[r2SCAN+rVV10] TlInBi [P-6m2]: Tl 6s partial density of states at the Fermi level per eV per Tl atom = 0.082, Tl 6p partial density of states at the Fermi level per eV per Tl atom = 0.25, In 5s partial density of states at the Fermi level per eV per In atom = 0.099, In 5p partial density of states at the Fermi level per eV per In atom = 0.36, Bi 6s partial density of states at the Fermi level per eV per Bi atom = 0.040, Bi 6p partial density of states at the Fermi level per eV per Bi atom = 0.47
[r2SCAN+rVV10 shifted to the HSE06 gap] LiBa2GaS4 [P21/m]: lowest photon energy with direct absorption coefficient α_dir ≥ 1 μm⁻¹ = 3.99 eV, calculated absorption onset energy minus bandgap = 0.93 eV, lowest photon energy with direct absorption coefficient α_dir ≥ 10 μm⁻¹ = 4.50 eV, α_dir(589 nm) = 0.00 per μm, maximum theoretical PV efficiency for a 0.5-micrometer-thick absorber (direct absorption only) = 0.1 %